* reaction WF6(g) + 3 H2O(g) → W(cr) + 3/2 O2(g) + 6 HF(g): RPBE//rev-vdW-DF2 (remark: this method missed its lab check, putting depositions too far uphill) reaction energy (electronic) 9.56 eV, ΔG at 200 °C with each gas at 1 bar 7.05 eV, ΔG at 300 °C with each gas at 1 bar 6.57 eV, ΔG at 400 °C with each gas at 1 bar 6.08 eV
* reaction MoO2(acac)2(g) + 3 H2O(g) → Mo(s) + 7/2 C2H4(g) + 3 HCHO(g) + 3 O2(g), acac: acetylacetonate: r2SCAN+rVV10//rev-vdW-DF2 (remark: this method missed its lab check, putting depositions too far uphill) reaction energy (electronic) 20.12 eV, ΔG at 200 °C with each gas at 1 bar 15.30 eV, ΔG at 300 °C with each gas at 1 bar 14.43 eV, ΔG at 400 °C with each gas at 1 bar 13.57 eV
* reaction NiCp2(g) + 5/16 (CH3)3CNH2(g) → Ni(s) + 35/16 CpH(g) + 5/16 HCN(g): RPBE//rev-vdW-DF2 (remark: this method missed its lab check, putting depositions too far uphill) reaction energy (electronic) 0.23 eV, ΔG at 200 °C with each gas at 1 bar -0.75 eV, ΔG at 300 °C with each gas at 1 bar -0.93 eV, ΔG at 400 °C with each gas at 1 bar -1.10 eV
* reaction 2 MoOCl4(g) + 2 SiH4(g) → MoSi2(s) + MoO2Cl2(g) + 3 Cl2(g) + 4 H2(g): optB88-vdW//rev-vdW-DF2 (remark: this method missed its lab check, putting depositions too far uphill) reaction energy (electronic) 5.11 eV, ΔG at 200 °C with each gas at 1 bar 2.76 eV, ΔG at 300 °C with each gas at 1 bar 2.31 eV, ΔG at 400 °C with each gas at 1 bar 1.85 eV